DFT results

Task: estimate the PBE result for CdHgSTe [R3m].
Answer: length of lattice vector a 4.466 Å, c-axis lattice parameter 21.87 Å, ρ$_{calc}$ 6.233 g/cc and average nearest-neighbor distance ⟨d$_{NN}$⟩ 2.649 Å